First-principles data

CrMn6P4 in P-6m2 was studied in DFT-r2SCAN, where its μ_Cr equals 3.25 μ_B.